DFT results

| Formula | Functional | Remark | Result |
|---|---|---|---|
| SnSe (010) (Cmcm) deposited on orthorhombic SrHfO<sub>3</sub> (010) | r2SCAN+rVV10 with HSE06 band edges | - | hole barrier from the film into the substrate 2.92 eV; electron barrier from the substrate into the film -2.33 eV |
| C2/m Ni3Sn4(100) on R-3c LaAlO3(01-12) | r2SCAN+rVV10 | - | shortest interatomic distance across the interface 1.84 angstrom |
| YH<sub>2</sub> deposited on GaAs (001) | r2SCAN | - | specific interfacial energy 0.03 J/m² |
| Sr0.5Pb0.5Hf0.25Ti0.75O3/LaScO3 on La0.5Y0.5Al0.25Sc0.75O3(001) | a dielectric-dependent hybrid with spin–orbit coupling | this method failed a lab check: barrier for electrons | electron barrier from the first layer into the second layer 2.694 eV |
| Ir deposited on Ga<sub>2</sub>AsSb (001) | r2SCAN with HSE06 band edges | this method failed a lab check: a barrier's change between two contacts on one III–V crystal; this method failed a lab check: a barrier's change between two nitrides or other such compounds on Si or Ge | n-type SBH -0.21 eV; p-type SBH 0.63 eV |
| NaCl-type NdS (100)/monoclinic ZrO<sub>2</sub> (111) stack | r2SCAN+rVV10 | this method failed a lab check: work of separation | work per unit area to separate the interface into two free surfaces 1.01 J/m² |
| Cu<sub>2</sub>Sb deposited on InGaAs<sub>2</sub> (001) | r2SCAN with HSE06 band edges | this method failed its lab check | n-type SBH -0.03 eV; p-type SBH 0.55 eV |
| orthorhombic BaNb<sub>2</sub>O<sub>6</sub> (010) deposited on β-K<sub>2</sub>SO<sub>4</sub> (010) | r2SCAN+rVV10 with HSE06 band edges | - | hole barrier from the film into the substrate 0.15 eV; electron barrier from the substrate into the film -3.09 eV |